hybrid DFT (HSE06) run on Rh2USi2 [No. 69], +2.25% biaxial strain in the (110) plane finished: electronic density of states near the Fermi level (within about 0.4 eV) = 0.340 states/eV per atom, maximum spin magnetic moment on a single atom = 2.121 μB; vs experiment: unstrained Rh2USi2 (ThCr2Si2 type, I4/mmm): ordered moment 1.95 μB (for U)
PBEsol+SOC run on FePdPt2Ni4 [P-4m2], at 12 GPa finished: electronic density of states near the Fermi level (within about 0.4 eV) = 1.211 states/eV per atom, maximum spin magnetic moment on a single atom = 2.791 μB, maximum absolute local orbital moment = 0.071 μB